[DFT-PBE] W2Mo (Fmmm), (010) surface, 6.8 Å film: surface energy per unit area = 3.17 J m-2
[DFT-r2SCAN] NbV (Pm-3m): mean atomic volume = 15.9 A^3/atom
[DFT-PBE] rutile TiO2 (P42/mnm), (100) surface, 4.6 Å film: surface energy per unit area = 0.55 J m-2; vs observed: TiO2 (rutile, P42/mnm): mean surface energy 2.2 J/m² (calorimetry)
[DFT-PBEsol] Cu3Ti-type Cu3Sn, (100) face, 6.4 Å slab: surface energy per unit area = 1.11 J m-2
[PBE+D3(BJ)] InGa3S4 (P3m1), Cd substituting for In, 1 in 4: substitutional energy = 1.14 eV
[DFT-PBEsol] Ti2CN (R-3m): a = 3.001 Å, lattice parameter c = 14.75 Å
[DFT-PBEsol] Al5As2Sb3 (I-4m2), (100) surface, 8.5 Å film: calculated energy band gap = 0.65 eV
[PET-MAD-S 1.6 (machine-learned potential)] ordered Ta0.75Nb0.25C (C2/m), (010) face, 6.3 Å slab: surface energy per unit area = 3.49 J m-2
[PET-OMAD-S (machine-learned potential)] SrPbCl4 (R-3m): mean atomic volume = 27.6 A^3/atom
[r2SCAN+rVV10] TaW2CN2 (Amm2), (010) surface, 8.8 Å film: vacuum work function = 4.84 eV
[DFT-PBE] ordered Si0.5Ge0.5 (C2/c), (110) face, H-passivated thin film, t = 9.9 Å: conduction band minimum below the vacuum level = 3.40 eV
[DFT-PBE] HfZr2N3 (I4/mmm), (110) surface, 9.2 Å film: mean nearest-neighbour distance = 2.212 Å, slab thickness between the outermost nuclei = 7.019 Å, minimum interatomic distance = 2.118 Å